Calculated properties

At the MACE-MPA-0 (machine-learned potential) level, CsGeI3 (Pnma) shows an energy per atom referenced to the P4/mbm structure of -0.85 meV/atom. At the DFT (PBE) level, rutile MgF2 shows a softest optical mode frequency at q = 0 (negative if unstable) of 92.18 cm-1, a mean high-frequency relative permittivity of 2.003, a static refractive index n(0) averaged over directions of 1.415 and a signed birefringence (nε − nω) of 0.014. Measurements on MgF2 (P42/mnm) find an electronic permittivity of 1.91 (rutile), a refractive index of 1.39 (at 500 nm, wavelength approximate) and a size of the birefringence of 0.012 (single crystal, at 589.3 nm). At the r2SCAN meta-GGA level, CsAsTe2 (P4/mbm, tetragonal) shows an enthalpy of formation of -0.34 eV per atom. At the DFT (PBEsol) level, PdCoOS (R3m, rhombohedral) (under biaxial strain of -1% in the (11-20) plane) (remark: doubtful) shows an average DOS within approximately ±0.2 eV of the Fermi level of 0.372 states/eV per atom. At the DFT (PBE) level, the scandium gallium aluminum nitride ScGaAl2N4 (P-42m, tetragonal) (applied [001]–[100] shear of +1.5%) shows a theoretical energy gap of 3.01 eV. According to DFT (PBEsol), the hafnium tin oxide HfSnO4 (P-4m2, tetragonal) has a volume of 11.2 Å^3/atom. According to DFT (PBE), La2FeAlO6 (R-3) (remark: not the ground state) has an enthalpy of formation of -2.80 eV per atom. At the rigid-ion Morse (force field) level, Sr2CaO3 (P-3m1) (-2.4% biaxial strain in the (0001) plane) shows a softest optical mode frequency at q = 0 (negative if unstable) of 112.8 cm-1.